Computed values

WC gives Zr substituting for Ca in CaAgZn4 in F-43m (1 in 4) a density of states within about 0.4 eV of the Fermi level of 0.426 states/eV per atom. r2SCAN gives Pb substituting for Bi in La5Cu2Bi in I4/mcm (1 in 4) a density of states within about 0.4 eV of the Fermi level of 1.118 states/eV per atom.